DFT results

At the transition-state theory on rev-vdW-DF2//r2SCAN+rVV10 level, the reaction Ru(EtCp)2 → C14H17Ru* + H* (by C-H scission, on the surface's metal atoms; Ru(EtCp)2 = bis(ethylcyclopentadienyl)ruthenium) at a full inhibitor layer of N,N-dimethylaniline (bound by PhNMe2 → C8H10N* + ½ H2; 2.2 per nm²) on clean (100)-oriented TiN surface (1.78 nm² supercell, gas pressure 10 Pa) (remark: not checked against measurements; a higher saddle may lie on the way; assumes that the H is carried off; its electronic state is in doubt; with estimated vibrations) shows a log10 of net reaction events per site per second at 150 °C, disregarding competing reactions of -30.5, a log10 of net reaction events per site per second at 250 °C, disregarding competing reactions of -24.9 and a log10 of net reaction events per site per second at 350 °C, disregarding competing reactions of -21.0.